Crystal; System; Theory; Remark; Result
ionization equilibrium [Hg(C2H3O2)(H2O)3]⁺ ⇌ H⁺ + [Hg(C2H3O2)(OH)(H2O)2] in aqueous media; ligand, in any protonation state: acetate; ωB97M-V/SMD//B3LYP-D4 with no outer waters and a literature proton hydration energy; "this method missed its lab check; the method's mean absolute error on like measurements is 4.1 log units"; "negative base-10 logarithm of the acid dissociation constant at 25 °C -1.6; Δ_rG⦵(25 °C) -9.3 kJ/mol"
ionization equilibrium [Sr(HSO4)(H2O)7]⁺ ⇌ H⁺ + [Sr(SO4)(H2O)7] in aqueous media; ligand, in any protonation state: sulfate; LC-ωPBE-D3(BJ)/SMD//B3LYP-D4 with no outer waters and a literature proton hydration energy; "the same calculation in ωB97M-V/SMD missed its lab check; the method's mean absolute error on like measurements is 4.1 log units"; negative base-10 logarithm of the acid dissociation constant at 25 °C 3.0
reaction [Co(C2H8N2)(H2O)4]³⁺ ⇌ [Co(C2H8N2)(OH)(H2O)3]²⁺ + H⁺ in aqueous solution; ligand, in any protonation state: ethylenediamine; PBE0-D3(BJ)/SMD//B3LYP-D4 with 12 explicit outer waters; "the same calculation in ωB97M-V/SMD missed its lab check; the method's mean absolute error on like measurements is 2.2 log units"; negative base-10 logarithm of the acid dissociation constant at 25 °C 3.4
ionization equilibrium [Co(C2O4)(H2O)4]⁺ ⇌ H⁺ + [Co(C2O4)(OH)(H2O)3] in aqueous media; ligand, in any protonation state: oxalate; r²SCAN-D4/SMD//B3LYP-D4 with 12 explicit outer waters; "the same calculation in ωB97M-V/SMD missed its lab check; the method's mean absolute error on like measurements is 2.6 log units"; negative base-10 logarithm of the acid dissociation constant at 25 °C 4.1
H⁺ release from aqueous [Hg(NO3)(H2O)5]⁺ yielding dissolved [Hg(NO3)(OH)(H2O)2] plus 2 H2O; ligand, in any protonation state: nitrate; LC-ωPBE-D3(BJ)/SMD//B3LYP-D4 with no outer waters and a literature proton hydration energy; "the same calculation in ωB97M-V/SMD missed its lab check; the method's mean absolute error on like measurements is 4.1 log units"; negative base-10 logarithm of the acid dissociation constant at 25 °C -1.5
reaction [Mn(C4H4O6)(H2O)3](aq) ⇌ [Mn(C4H3O6)(H2O)3]⁻(aq) + H⁺(aq); ligand, in any protonation state: L-tartrate; ωB97M-V/SMD//B3LYP-D4 with 12 explicit outer waters; "this method missed its lab check; the method's mean absolute error on like measurements is 1.6 log units"; "negative base-10 logarithm of the acid dissociation constant at 25 °C 7.6; Δ_rG⦵(25 °C) 43.3 kJ/mol"
reaction [Au(C6H5N3)(H2O)3]³⁺ ⇌ [Au(C6H5N3)(OH)(H2O)2]²⁺ + H⁺ in aqueous solution; ligand, in any protonation state: benzotriazole; r²SCAN-D4/SMD//B3LYP-D4 with 12 explicit outer waters; "the same calculation in ωB97M-V/SMD missed its lab check; the method's mean absolute error on like measurements is 2.6 log units"; negative base-10 logarithm of the acid dissociation constant at 25 °C -4.3
reaction [Ag(C2HO4)(H2O)2](aq) ⇌ [Ag(C2O4)(H2O)2]⁻(aq) + H⁺(aq); ligand, in any protonation state: oxalate; r²SCAN-D4/SMD//B3LYP-D4 with 12 explicit outer waters; "the same calculation in ωB97M-V/SMD missed its lab check; the method's mean absolute error on like measurements is 2.6 log units"; negative base-10 logarithm of the acid dissociation constant at 25 °C 1.6
reaction [Ce(C3H3O4)(H2O)7]³⁺ ⇌ [Ce(C3H3O4)(OH)(H2O)6]²⁺ + H⁺ in aqueous solution; ligand, in any protonation state: malonate; ωB97M-V/C-PCM//B3LYP-D4 with no outer waters and a literature proton hydration energy; the same calculation in ωB97M-V/SMD missed its lab check; negative base-10 logarithm of the acid dissociation constant at 25 °C -14.3
aqueous ionization of [Pd(C2HO4)(H2O)3]⁺ to [Pd(C2O4)(H2O)2] and H⁺ accompanied by H2O loss; ligand, in any protonation state: oxalate; r²SCAN-D4/SMD//B3LYP-D4 with 12 explicit outer waters; "the same calculation in ωB97M-V/SMD missed its lab check; the method's mean absolute error on like measurements is 2.6 log units"; negative base-10 logarithm of the acid dissociation constant at 25 °C -4.7
the aqueous equilibrium [Bi(C4H5O6)(H2O)7]²⁺ ⇌ [Bi(C4H4O6)(H2O)5]⁺ + 2 H2O + H⁺; ligand, in any protonation state: L-tartrate; ωB97M-V/SMD//B3LYP-D4 with 12 explicit outer waters; "this method missed its lab check; the method's mean absolute error on like measurements is 1.6 log units"; "negative base-10 logarithm of the acid dissociation constant at 25 °C -1.0; Δ_rG⦵(25 °C) -5.9 kJ/mol"
ionization equilibrium [Ca(H3SiO4)(H2O)6]⁺ ⇌ H⁺ + [Ca(H2SiO4)(H2O)6] in aqueous media; ligand, in any protonation state: silicate; ωB97M-V/SMD//B3LYP-D4 with 12 explicit outer waters; "this method missed its lab check; the method's mean absolute error on like measurements is 1.6 log units"; "negative base-10 logarithm of the acid dissociation constant at 25 °C 11.6; Δ_rG⦵(25 °C) 66.2 kJ/mol"